First-principles data

| compound | theory | remark | log10 of the desorption rate constant in s⁻¹ (200 °C) | log10 of the desorption rate constant in s⁻¹ (300 °C) | log10 of the desorption rate constant in s⁻¹ (400 °C) |
|---|---|---|---|---|---|
| MoHCp(CO)3 adsorbed on Mo(110) | detailed balance with unit sticking on r²SCAN+rVV10//rev-vdW-DF2 | the same calculation in rev-vdW-DF2 missed its lab check on binding energies; some starts fell apart, so it may be short-lived | -43.4 | -32.2 | -24.4 |